According to DFT (r2SCAN), NiSmSi₂ [Cmcm] has a shear modulus G of 74 GPa and a Young's modulus of 187 GPa. According to DFT (r2SCAN), SrHfO₃ (strontium hafnate) [R3̄] has a crystal density of 7.05 g cm⁻³, an energy relative to the most stable decomposition products of 86 meV/atom and an E_coh of 6.90 eV/atom. Measurements on SrHfO3 (orthorhombic perovskite, Pnma) find a density of 7.6 g/cm³. According to DFT (r2SCAN), the (103) surface of Ti4TaIr [P4/mmm] has a specific surface energy of 2.2 J m⁻². According to hybrid DFT (HSE06), Bi₁₆YSr₇O₄₈ [P3̄1m] has a magnetic moment per atom of 0.0 μB/atom. At the r2SCAN+rVV10 level, the (101) surface plane of PdH₆C₄O₄ (palladium(II) acetate) [P2₁/m] shows a specific surface energy of 0.1 J m⁻². At the DFT (r2SCAN) level, the (11-26) surface of CuPt-ordered Ga2AsP [R3m] shows a specific surface energy of 1.0 J m⁻². At the DFT (r2SCAN) level, Be₂ZnSe₃ [Cc] shows a crystal density of 4.69 g cm⁻³, an energy relative to the most stable decomposition products of 13 meV/atom and an E_coh of 3.67 eV/atom. At the DFT (r2SCAN) level, the (213̄1) surface plane of MoAs (molybdenum monoarsenide) [P6̄m2] shows a specific surface energy of 1.7 J m⁻². According to hybrid DFT (HSE06), MoHfSb₄ [Cm] has a crystal density of 9.30 g cm⁻³ and an energy relative to the most stable decomposition products of -5 meV/atom. According to DFT (r2SCAN), Zn₃Na₂ [Immm] (face: (0 0 1), rich: Na) has an E_surf of the energetically preferred (001) termination in the Na-rich limit of 0.33 J m⁻². According to DFT-PBEsol, Zr₆O [P3̄1m] has a shear modulus G of 53 GPa and a Young's modulus of 138 GPa. At the DFT (r2SCAN) level, GeNbSe [P4/nmm] shows a crystal density of 6.80 g cm⁻³, an energy relative to the most stable decomposition products of 122 meV/atom, an E_coh of 4.85 eV/atom and a DOS at EF of 0.42 per eV per atom. At the DFT (r2SCAN) level, Rh₄HfY₃ [P4/mmm] shows a cell volume per atom of 19 Å^3/atom. According to r2SCAN+rVV10, Er2MgSe4 [Fd-3m] has a crystal density of 5.91 g cm⁻³ and an energy relative to the most stable decomposition products of 4 meV/atom. According to DFT (r2SCAN), the (311) surface of W7Mo24Ge [Fm-3m] has a specific surface energy of 3.4 J m⁻². At the DFT (r2SCAN) level, pyrochlore Ru₂Cd₂O₇ shows a bulk modulus B of 181 GPa. At the DFT (r2SCAN) level, In₂MgSe₂S₂ [R3̄m] shows a magnetic moment per atom of 0.0 μB/atom. At the r2SCAN+rVV10 level, PdCd₂₄Hg₇Te₃₂ [Cmm2] shows a crystal density of 6.26 g cm⁻³, an energy relative to the most stable decomposition products of 30 meV/atom and an E_coh of 2.31 eV/atom. According to DFT (r2SCAN), Ga₃ZnCa₂ [Cm] has a magnetic moment per atom of 0.0 μB/atom. According to DFT (r2SCAN), W₅VY₃₆O₇₂ [P1̄] has a crystal density of 5.77 g cm⁻³, an energy relative to the most stable decomposition products of 18 meV/atom, an E_coh of 7.09 eV/atom and a DOS at EF of 0.21 per eV per atom. At the DFT (r2SCAN) level, TaBi₇Si₈O₂₈ [P1] shows a shear modulus G of 35 GPa and a Young's modulus of 93 GPa. According to DFT (r2SCAN), Ga₄Ti₂Tb(101) [I4/mmm] has an E_vac − EF of 4.5 eV. At the DFT (r2SCAN) level, MoBi₇Si₈O₂₈ [P1] shows a shear modulus G of 46 GPa and a Young's modulus of 119 GPa. At the r2SCAN+rVV10 level, C₂HN₇O₆(001) [P2₁/c] shows a specific surface energy of 0.2 J m⁻².